Computed values

Task: estimate the PET-OMAD-S (machine-learned potential) result for the (11-20) surface plane of α-lithium aluminate (8.4 Å film).
Answer: surface energy per unit area 2.18 J/m^2